Q: What does GGA-PBEsol give for Al1 Cu1 Ga1 (Fmmm) (-1.5% (001) biaxial strain)?
A: The a is 4.798 angstrom, the lattice parameter b is 8.372 angstrom, the c is 8.616 angstrom, the calculated density is 6.152 g cm⁻³, the mean nearest-neighbour distance is 2.509 angstrom and the minimum distance from Ga to its nearest neighbors is 2.553 angstrom.

Q: What does GGA-PBEsol give for Al1 Co2 W1 (Fm-3m) (FM)?
A: The a is 5.826 angstrom, the calculated density is 11.04 g cm⁻³ and the mean nearest-neighbour distance is 2.523 angstrom.

Q: What does PBE+D3(BJ) give for Se4 Ta1 V1 (P-6m2) (+1.6% (0001) biaxial strain)?
A: The a is 3.429 angstrom, the c is 11.99 angstrom, the calculated density is 7.451 g cm⁻³, the mean nearest-neighbour distance is 2.555 angstrom, the minimum distance from Se to its nearest neighbors is 2.514 angstrom and the longest Se–X distance (X = first-shell neighbor) is 2.595 angstrom.

Task: estimate the LDA result for O9 Sr3 Ti2 Zr1 (P-3m1).
Answer: a 5.560 angstrom, c 6.833 angstrom, calculated density 5.391 g cm⁻³ and mean nearest-neighbour distance 2.097 angstrom

Q: What does GGA-PBEsol give for ferroelectric lithium tantalate (-4.5% (0001) biaxial strain)?
A: The a is 4.913 angstrom, the c is 14.19 angstrom, the calculated density is 7.922 g cm⁻³, the mean nearest-neighbour distance is 1.910 angstrom, the minimum distance from Li to its nearest neighbors is 1.937 angstrom and the longest Li–X distance (X = first-shell neighbor) is 2.193 angstrom.
Measurements on unstrained LiTaO3 (R3c) find a density of 7.3 g/cm³. Measurements on unstrained LiTaO3 (rhombohedral perovskite, R3c) find a = 5.153, c = 13.78 Å.

Q: What does GGA-PBE give for Pb3 S2 Se1 (Cmcm)?
A: The a is 6.082 angstrom, the lattice parameter b is 18.24 angstrom and the c is 6.082 angstrom.